DFT results

1. tetragonal MgBe8Cd7Si16As32 (space group I-4): r2SCANh calculated band-gap energy (incl. SOC) 1.85 eV, density 4.56 g/cm3, decomposition energy ΔEd (compound minus competing phases) 44 meV atom⁻¹
2. monoclinic GaAl16As15S48 (space group Cm): hybrid DFT (HSE06) calculated band-gap energy (incl. SOC) 1.96 eV
3. orthorhombic Ag3SbS4 (space group Pmn21), temperature: 300, carriers: electrons, doping: 19: r2SCAN's bands with HSE06's correction to the gap (with spin-orbit coupling) calculated band-gap energy (incl. SOC) 1.32 eV
4. tetragonal Ba3SiO5 (space group I4/mcm), gap: HSE06, wavelength: 589, thickness: 500: HSE06 (with r2SCAN's spin-orbit coupling added) calculated band-gap energy (incl. SOC) 4.99 eV, calculated direct–fundamental bandgap difference ΔEg with spin-orbit coupling (SOC) 0.03 eV